First-principles data

1. the aqueous cleavage of the Si-O bond of Si(OH)2-O in the ring Si(OH)2O(Si(OH)2O)3 (a cluster model of SiO2) by HF2⁻, 3 further explicit waters, etchant at 1 mol/L, associative path: PBE0-D3(BJ)/SMD//B3LYP-D4 (remark: this method missed its lab check; the change with temperature is unreliable) log10 of the per-bond transition state theory rate in s⁻¹ at 80 °C in 1 M etchant 4.7
2. amorphous InGaZnO4 with 6.9 OH per nm², C atom (bonded to H, 2 C and Mg; C-C 1.39 to 1.47 Å, C-Mg 2.56 Å) of intact adsorbed MgCp2, coverage 0.86 per nm²: HSE06 ΔSCF on r2SCAN+rVV10 geometries (remark: its lab check passed, but had no case like this; one small patch, and a learned potential made the glass; the surface is metastable, as it has a lower form; partly dissociated, with a bond stretched by over 18%; a bond of the surface opens) E_B(C 1s) (adsorbate-free surface E_vac = 0, calibrated to one experimental line) 288.84 eV